First-principles data

compound, space group, system, theory, remark, E_f [eV]
Cr2W2CN3, P-6m2, "neutral C monovacancy, 32 atoms per supercell, pure elements as reference", hybrid DFT (HSE06), doubtful: it includes the strain energy of another functional's geometry, 0.07
intermetallic MgRh4ZnGa2, P4/mmm, "neutral Ga monovacancy (site 2 of 2), 32 atoms per supercell, pure elements as reference", hybrid DFT (HSE06), doubtful: it includes the strain energy of another functional's geometry, 4.88